First-principles data

With r²SCAN+rVV10 shifted to the HSE06 gap, we obtain for Rb2CeI4Cl2 [C2/m, No. 12] a calculated onset above band gap of 0.27 eV, an onset of direct absorption at 10 per μm of 2.35 eV, a direct absorption at 589 nm of 0.93 per μm and an efficiency of an ideal solar cell 0.5 μm thick by direct absorption of 17.7 %.
With r²SCAN shifted to the HSE06 gap, we obtain for Ca3Ga2P4 [Pnnm, No. 58] a calculated onset above band gap of 0.23 eV, an onset of direct absorption at 10 per μm of 2.87 eV, a direct absorption at 589 nm of 2.3 per μm and an efficiency of an ideal solar cell 0.5 μm thick by direct absorption of 23.6 %.
With r²SCAN+rVV10 shifted to the HSE06 gap, we obtain for SrIn2Se4 [Cccm, No. 66] a calculated onset above band gap of 0.15 eV, an onset of direct absorption at 10 per μm of 3.30 eV, a direct absorption at 589 nm of 0.00 per μm and an efficiency of an ideal solar cell 0.5 μm thick by direct absorption of 6.8 %.
With r²SCAN+rVV10 shifted to the HSE06 gap, we obtain for K3Ta2S11 [C2/c, No. 15] a calculated onset above band gap of 0.03 eV, an onset of direct absorption at 10 per μm of 3.18 eV, a direct absorption at 589 nm of 0.00 per μm and an efficiency of an ideal solar cell 0.5 μm thick by direct absorption of 9.8 %.
With r²SCAN+U shifted to the HSE06 gap, we obtain for Cs2LiCrO4 [Cc, No. 9] a calculated onset above band gap of 0.02 eV, an onset of direct absorption at 10 per μm of 4.98 eV, a direct absorption at 589 nm of 0.00 per μm and an efficiency of an ideal solar cell 0.5 μm thick by direct absorption of 5.8 %.
Calculations on Rb3MoO4 [Pmn21, No. 31] with r²SCAN+U+rVV10 shifted to the HSE06 gap yield a calculated onset above band gap of 0.40 eV, an onset of direct absorption at 10 per μm of 5.26 eV, a direct absorption at 589 nm of 1.1 per μm and an efficiency of an ideal solar cell 0.5 μm thick by direct absorption of 18.3 %.
With r²SCAN shifted to the HSE06 gap, we obtain for Sr2AcTaN4 [Pmn21, No. 31] a calculated onset above band gap of 0.69 eV, an onset of direct absorption at 10 per μm of 3.56 eV, a direct absorption at 589 nm of 0.00 per μm and an efficiency of an ideal solar cell 0.5 μm thick by direct absorption of 3.3 %.
With r²SCAN shifted to the HSE06 gap, we obtain for Mn3Sc3S8 [C2/m, No. 12] a calculated onset above band gap of 0.14 eV, an onset of direct absorption at 10 per μm of 1.22 eV, a direct absorption at 589 nm of 10 per μm and an efficiency of an ideal solar cell 0.5 μm thick by direct absorption of 28.1 %.
Calculations on TlCuTc2O8 [C2/m] with r²SCAN shifted to the HSE06 gap yield a calculated onset above band gap of 0.05 eV, an onset of direct absorption at 10 per μm of 1.86 eV, a direct absorption at 589 nm of 33 per μm and an efficiency of an ideal solar cell 0.5 μm thick by direct absorption of 31.0 %.
With r²SCAN shifted to the HSE06 gap, we obtain for olivine iron silicon sulfide a calculated onset above band gap of 0.06 eV, an onset of direct absorption at 10 per μm of 2.74 eV, a direct absorption at 589 nm of 0.00 per μm and an efficiency of an ideal solar cell 0.5 μm thick by direct absorption of 15.5 %.
Calculations on CaCd2P2 [P-3m1, No. 164] with r²SCAN shifted to the HSE06 gap yield a calculated onset above band gap of 0.06 eV, an onset of direct absorption at 10 per μm of 2.46 eV, a direct absorption at 589 nm of 5.6 per μm and an efficiency of an ideal solar cell 0.5 μm thick by direct absorption of 28.1 %.
Calculations on Cs2AgPdBr5 [P4/mmm, No. 123] with r²SCAN+rVV10 shifted to the HSE06 gap yield a calculated onset above band gap of 1.19 eV, an onset of direct absorption at 10 per μm of 2.48 eV, a direct absorption at 589 nm of 0.15 per μm and an efficiency of an ideal solar cell 0.5 μm thick by direct absorption of 7.0 %.
With r²SCAN shifted to the HSE06 gap + spin-orbit coupling, we obtain for CsBiP2S6 [P21, No. 4] a calculated onset above band gap of 0.05 eV, an onset of direct absorption at 10 per μm of 2.77 eV, a direct absorption at 589 nm of 0.00 per μm and an efficiency of an ideal solar cell 0.5 μm thick by direct absorption of 11.0 %.
With r²SCAN+rVV10 shifted to the HSE06 gap, we obtain for LiAuBr4 [P21/c, No. 14] a calculated onset above band gap of 0.17 eV, an onset of direct absorption at 10 per μm of 2.41 eV, a direct absorption at 589 nm of 2.6 per μm and an efficiency of an ideal solar cell 0.5 μm thick by direct absorption of 20.3 %.
With r²SCAN shifted to the HSE06 gap + spin-orbit coupling, we obtain for Bi3B7O12 [P-1, No. 2] a calculated onset above band gap of 0.03 eV, an onset of direct absorption at 10 per μm of 1.62 eV and an efficiency of an ideal solar cell 0.5 μm thick by direct absorption of 22.8 %.
Calculations on In2SnO5 [Pnma, No. 62] with r²SCAN shifted to the HSE06 gap yield a calculated onset above band gap of 0.52 eV, an onset of direct absorption at 10 per μm of 3.91 eV, a direct absorption at 589 nm of 0.00 per μm and an efficiency of an ideal solar cell 0.5 μm thick by direct absorption of 3.5 %.
Calculations on Na3BiO4 [P2/c, No. 13] with r²SCAN shifted to the HSE06 gap yield a calculated onset above band gap of 0.32 eV, an onset of direct absorption at 10 per μm of 3.42 eV, a direct absorption at 589 nm of 0.00 per μm and an efficiency of an ideal solar cell 0.5 μm thick by direct absorption of 6.1 %.
Calculations on SrLaAgTe3 [C2/m] with r²SCAN+rVV10 shifted to the HSE06 gap yield a calculated onset above band gap of 0.62 eV, an onset of direct absorption at 10 per μm of 2.50 eV, a direct absorption at 589 nm of 2.4 per μm and an efficiency of an ideal solar cell 0.5 μm thick by direct absorption of 17.1 %.
With r²SCAN+U+rVV10 shifted to the HSE06 gap, we obtain for TiCl2 [Pc] a calculated onset above band gap of 0.00 eV, an onset of direct absorption at 10 per μm of 1.95 eV, a direct absorption at 589 nm of 13 per μm and an efficiency of an ideal solar cell 0.5 μm thick by direct absorption of 24.7 %.
With r²SCAN+rVV10 shifted to the HSE06 gap, we obtain for AgInZrSe3 [P21/m] a calculated onset above band gap of 0.32 eV, an onset of direct absorption at 10 per μm of 2.06 eV, a direct absorption at 589 nm of 13 per μm and an efficiency of an ideal solar cell 0.5 μm thick by direct absorption of 20.7 %.
With r²SCAN+rVV10 shifted to the HSE06 gap, we obtain for RbNaPb2As2 [P3m1, No. 156] a calculated onset above band gap of 0.24 eV, an onset of direct absorption at 10 per μm of 1.66 eV, a direct absorption at 589 nm of 24 per μm and an efficiency of an ideal solar cell 0.5 μm thick by direct absorption of 13.6 %.
Calculations on ZnFeVO4 [C2/m, No. 12] with r²SCAN+U shifted to the HSE06 gap yield a calculated onset above band gap of 0.09 eV, an onset of direct absorption at 10 per μm of 2.40 eV, a direct absorption at 589 nm of 6.7 per μm and an efficiency of an ideal solar cell 0.5 μm thick by direct absorption of 24.2 %.
With r²SCAN+rVV10 shifted to the HSE06 gap, we obtain for Tl2(SH)Br [P21/m, No. 11] a calculated onset above band gap of 0.10 eV, an onset of direct absorption at 10 per μm of 3.05 eV, a direct absorption at 589 nm of 0.00 per μm and an efficiency of an ideal solar cell 0.5 μm thick by direct absorption of 13.3 %.
With r²SCAN+U shifted to the HSE06 gap, we obtain for PbAc2NiO6 [C2/m] a calculated onset above band gap of 1.04 eV, an onset of direct absorption at 10 per μm of 3.63 eV, a direct absorption at 589 nm of 0.00 per μm and an efficiency of an ideal solar cell 0.5 μm thick by direct absorption of 3.2 %.
Calculations on AgHg2PO4 [Pbam, No. 55] with r²SCAN shifted to the HSE06 gap yield a calculated onset above band gap of 0.83 eV, an onset of direct absorption at 10 per μm of 3.85 eV, a direct absorption at 589 nm of 0.00 per μm and an efficiency of an ideal solar cell 0.5 μm thick by direct absorption of 3.4 %.
With r²SCAN+U shifted to the HSE06 gap, we obtain for Mn3Cr3Nb2O16 [P1] a calculated onset above band gap of 0.14 eV, an onset of direct absorption at 10 per μm of 2.18 eV, a direct absorption at 589 nm of 4.5 per μm and an efficiency of an ideal solar cell 0.5 μm thick by direct absorption of 20.3 %.
Calculations on TlPb2TaO6 [C2/m, No. 12] with r²SCAN shifted to the HSE06 gap yield a calculated onset above band gap of 0.37 eV, an onset of direct absorption at 10 per μm of 4.06 eV, a direct absorption at 589 nm of 0.00 per μm and an efficiency of an ideal solar cell 0.5 μm thick by direct absorption of 5.0 %.
Calculations on yttrium fluoroselenide [P-6m2, No. 187] with r²SCAN shifted to the HSE06 gap yield a calculated onset above band gap of 0.04 eV, an onset of direct absorption at 10 per μm of 3.94 eV, a direct absorption at 589 nm of 0.00 per μm and an efficiency of an ideal solar cell 0.5 μm thick by direct absorption of 14.7 %.
With r²SCAN+rVV10 shifted to the HSE06 gap, we obtain for Ag2SnTe2Se [Cmc21, No. 36] a calculated onset above band gap of 0.07 eV, an onset of direct absorption at 10 per μm of 1.27 eV, a direct absorption at 589 nm of 21 per μm and an efficiency of an ideal solar cell 0.5 μm thick by direct absorption of 15.8 %.
With r²SCAN shifted to the HSE06 gap, we obtain for Y6MnSn2S14 [P3, No. 143] a calculated onset above band gap of 0.03 eV, an onset of direct absorption at 10 per μm of 3.62 eV, a direct absorption at 589 nm of 0.00 per μm and an efficiency of an ideal solar cell 0.5 μm thick by direct absorption of 10.2 %.
Calculations on Fe7O2F14 [P-1] with r²SCAN+U shifted to the HSE06 gap yield a calculated onset above band gap of 0.20 eV, an onset of direct absorption at 10 per μm of 3.98 eV, a direct absorption at 589 nm of 0.20 per μm and an efficiency of an ideal solar cell 0.5 μm thick by direct absorption of 17.2 %.
Calculations on Na2CeCu2S4 [C2/m, No. 12] with r²SCAN shifted to the HSE06 gap yield a calculated onset above band gap of 0.15 eV, an onset of direct absorption at 10 per μm of 2.06 eV, a direct absorption at 589 nm of 13 per μm and an efficiency of an ideal solar cell 0.5 μm thick by direct absorption of 25.7 %.